Calculated properties

When tetragonal TiNiAg in I4mm is calculated with PBEsol+DMFT, the largest lasting moment of a d shell in the paramagnet is 0.107 μB and the largest instantaneous moment of a d shell is 1.639 μB.
We ran r2SCAN meta-GGA on orthorhombic Pd3Cu2Au3 in Amm2 and found that its energy of formation is -0.1 eV per atom.
We ran vdW-DF on a (100)-oriented surface of monoclinic VTaC2 in C2/m (film thickness 6.5 Å) and found that its work function is 3.6 eV.
We ran TASK on a (100)-oriented surface of tetragonal InAl2As2Sb in I-4m2 (film thickness 10.6 Å) and found that its electron affinity is 3.8 eV.
We ran HSE06+D3 on a sheet of monoclinic ScSbSeTe2 in C2/m (1-layer) (remark: doubtful) and found that its hole mass (harmonic mean over directions) is 2.753 m_e.
We ran r2SCAN meta-GGA on the (100) surface of TaWN in P4/nmm (7.7 Å film) and found that its surface energy is 3.7 J/m².
When CuAgAu2In2Al2Te8 in C2 is calculated with PET-OMAD-S (machine-learned potential), the volume is 30 Å³ per atom.
We ran MACE-MPA-0 (machine-learned potential) on neutral Sb on the Ga site (4-fold site) in tetragonal Sr2Pt4Ga3Sb in P-4m2 (vs. pure elements, 30 atoms/cell) and found that its defect formation energy is 0.4 eV.
When a (001)-oriented surface of orthorhombic Y2GaTe in Cmcm (film thickness 4.1 Å) is calculated with r2SCAN meta-GGA, the density of states within about 0.2 eV of the Fermi level is 0.609 states/eV per atom.
When neutral Se on the Mo site in hexagonal MoVS2Se2 in P-6m2 (vs. pure elements, 24 atoms/cell) is calculated with rev-vdW-DF2, the defect formation energy is 5.1 eV.
When neutral Ti on the Pt site (site 2 of 5) in tetragonal Ti3NbPt12 in P4/mmm (vs. pure elements, 32 atoms/cell) is calculated with MACE-MPA-0 (machine-learned potential), the defect formation energy is -0.7 eV.
When the (101) surface of Hf2Sn in I4/mcm (12.9 Å film) is calculated with DFT (PBEsol), the work function is 3.7 eV.
When a (10-10)-oriented surface of trigonal La3ZnIn2 in P-3m1 (film thickness 4.7 Å) is calculated with r2SCAN+D3(BJ)+SOC (remark: doubtful: it includes the strain energy of another functional's geometry), the surface energy is 1.0 J/m².
We ran r2SCAN+rVV10 on Ag substituting for Ti in ilmenite-type ZnTiO3 in R-3 (1 in 8) and found that its net spin moment of the cell is 1 μB and its largest spin moment on one atom is 0.375 μB.
We ran DFT (PBEsol) on a neutral vacancy on the Na sublattice (site 1 of 2) in rhombohedral KNa2YI6 in R3 (vs. pure elements, 30 atoms/cell) and found that its defect formation energy is 3.4 eV.
When a neutral Pd self-interstitial in orthorhombic Ti2Pd2InSb in Fdd2 (vs. pure elements, 24 atoms/cell) is calculated with PET-OMat-S (machine-learned potential), the defect formation energy is 0.0 eV.
We ran AM05 on the neutral H interstitial in tetragonal Sr2Zn3Al4Si in P-4m2 (vs. pure elements, 30 atoms/cell) (remark: doubtful: it includes the strain energy of another functional's geometry) and found that its defect formation energy is 0.1 eV.
When neutral Nb on the Co site (site 6 of 6) in monoclinic Nb3MoCo8 in Cm (vs. pure elements, 36 atoms/cell) is calculated with DFT (PBEsol), the defect formation energy is 0.4 eV.
We ran MS0 on the (100) surface of Mg3SnSe4 in I-42m (12.3 Å film) (remark: doubtful: it includes the strain energy of another functional's geometry) and found that its surface energy is 0.8 J/m².
We ran HSE12s on O-site S (5-fold site) in orthorhombic lanthanum orthoferrite (LaFeO3) in Imma (x_S = 16.7%) and found that its net spin moment of the cell is 10 μB and its largest spin moment on one atom is 4.226 μB.
We ran r2SCAN meta-GGA on a neutral vacancy on the N sublattice in trigonal Ta4Al2CN in P-3m1 (supercell size: 32 atoms) and found that its density of states within about 0.4 eV of the Fermi level is 0.354 states/eV per atom.
When a (100)-oriented surface of orthorhombic lanthanum cobalt oxide (LaCoO3) in Pnma (film thickness 10.6 Å) is calculated with r2SCAN meta-GGA, the density of states within about 0.2 eV of the Fermi level is 0.185 states/eV per atom, the spin polarisation near the Fermi level is -40.07 % and the largest spin moment on one atom is 2.199 μB.
When a (0001)-oriented surface of rhombohedral Pd3AuSb8 in R-3 (film thickness 3.8 Å) is calculated with DFT (PBEsol), the density of states within about 0.2 eV of the Fermi level is 0.427 states/eV per atom.
We ran DFT-LDA on the (001) surface of RuGeSi in P4/nmm (16.1 Å film) and found that its work function is 4.9 eV.
When a (100)-oriented surface of orthorhombic IrIn3 in Pnma (film thickness 7.5 Å) is calculated with HSEsol, the density of states within about 0.4 eV of the Fermi level is 0.373 states/eV per atom.
When Co-site Au in rhombohedral MoRuCoAl9 in R3 (on 1 of 4 sublattice sites) is calculated with DFT (PBEsol), the substitution energy is -0.1 eV.
When Rh-site Ir in tetragonal Zr2NbRh in P4/mmm (on 1 of 8 sublattice sites) is calculated with r2SCAN meta-GGA, the lattice constant a is 3.311 Å, the lattice constant c is 6.902 Å, the mean distance from the doped site to its 8 nearest neighbours is 2.853 Å and the change in volume per atom is 0.046 %.
We ran HSE06 hybrid DFT on S-site Bi in cubic Ag4TeO4S in P213 (on 1 of 4 sublattice sites) and found that its calculated widest gap near the Fermi level is 1.049 eV and its calculated gap between filled and empty levels is 0.000 eV.
We ran DFT (PBEsol) on a neutral vacancy on the Ti sublattice (15-fold site) in orthorhombic Ti3Fe in Cmcm (supercell size: 24 atoms) and found that its density of states within about 0.4 eV of the Fermi level is 1.277 states/eV per atom.
We ran BLYP on monoclinic In3Al2GaN5As in Cm and found that its density of states within about 0.4 eV of the Fermi level is 0.082 states/eV per atom.
When N-site O (site 1 of 3) in monoclinic ScHf4N5 in C2/m (on 1 of 15 sublattice sites) is calculated with BEEF-vdW (remark: doubtful: it includes the strain energy of another functional's geometry), the substitution energy is -1.0 eV.
We ran BEEF-vdW on a (111)-oriented surface of cubic Pd2P in Fm-3m (film thickness 13.0 Å) and found that its work function is 4.6 eV.